According to HSE, a Ta_Ti center in rutile (titania) (charge 0, spin 1/2, about C2v symmetry, nucleus: Ti with 6 O at 2.00 to 2.03 Å, with the most spin) (remark: hardly checked against measurements for such a metal; the defect's images may have set the spin's place; much of the isotropic part may be the PAW potential's error; the orbital term is left out, and may be large) has a ⁴⁷Ti isotropic hyperfine coupling constant of 28.8 MHz.